First-principles data

Within DFT (r2SCAN), a Ga atom (bonded to 6 O; 3.82 Å from the defect) at interstitial H (charge -1; as a hydroxyl; nearest metals Ga at 2.3 Å, Ga at 2.4 Å, Ga at 2.7 Å, Zn at 2.7 Å and Zn at 2.7 Å) in amorphous-phase InGaZnO4 (remark: such values missed their lab check; a learned potential made the glass; the structure isn't a minimum in HSE06; it may ionize in a larger cell; metals trap two of the electrons, and in HSE06 such forms are almost never as stable as charge +1; includes a lasting rearrangement of the glass) is found to have a quadrupole coupling C_Q of ⁷¹Ga of -15.6 MHz and a field-gradient asymmetry η of 0.77.